The reaction Si-H* + Ge(OEt)4 → Si-Ge(OEt)3* + EtOH (ligand exchange on a hydrogen-ended surface) on Si(100)-(2×1), with one H on each dimer atom (1.18 nm² cell) was studied in r2SCAN+rVV10 (remark: crowded by its periodic images), where its saddle-point distance R(H···O) of the bond formed in the reaction equals 1.08 Å, its saddle-point distance R(Ge···Si) of the bond formed in the reaction equals 3.29 Å, its TS bond length of the scissile Si-H bond equals 2.04 Å and its TS bond length of the scissile Ge-O bond equals 1.92 Å.